We ran r2SCAN+rVV10 on CaBaTe₂ in R3̄m (600 K) and found that its phonon thermal conductivity in the a direction inside one 100 nm grain is 1.7 W m⁻¹ K⁻¹, its b-axis lattice thermal conductivity of a single 100 nm grain is 1.7 W m⁻¹ K⁻¹ and its lattice thermal conductivity along the c axis within a single 100 nm grain is 1.9 W m⁻¹ K⁻¹. When ZnBa₂Ge₂O₇ in P4̄2₁m (600 K) is calculated with r2SCAN, the phonon thermal conductivity in the a direction inside one 100 nm grain is 1.2 W m⁻¹ K⁻¹, the b-axis lattice thermal conductivity of a single 100 nm grain is 1.2 W m⁻¹ K⁻¹ and the lattice thermal conductivity along the c axis within a single 100 nm grain is 0.98 W m⁻¹ K⁻¹. When BiCa₃Te in Cmce (600 K) is calculated with r2SCAN+rVV10, the phonon thermal conductivity in the a direction inside one 100 nm grain is 0.42 W m⁻¹ K⁻¹, the b-axis lattice thermal conductivity of a single 100 nm grain is 0.65 W m⁻¹ K⁻¹ and the lattice thermal conductivity along the c axis within a single 100 nm grain is 0.60 W m⁻¹ K⁻¹. We ran r2SCAN on FeSeS in P2₁/c (300 K) and found that its phonon thermal conductivity in the a direction inside one 100 nm grain is 13 W m⁻¹ K⁻¹, its b-axis lattice thermal conductivity of a single 100 nm grain is 14 W m⁻¹ K⁻¹ and its lattice thermal conductivity along the c axis within a single 100 nm grain is 14 W m⁻¹ K⁻¹.